1. Ga2O5Zn2 (space group #160), biaxial ε∥ = -3%, (10-10) plane: HSE06 calculated minimum direct band gap 3.121 eV, strain energy per atom 14.53 meV per atom, average in-plane stress (tensile positive) -7.088 GPa
2. COS (space group R3m), at 4.5 GPa: HSE06+D3 calculated minimum direct band gap 5.667 eV
3. F6SnSr (space group #148): SG4 calculated minimum direct band gap 5.695 eV
4. Te8Tl3Y3Zr (space group #166): HSE06 calculated minimum direct band gap 0.723 eV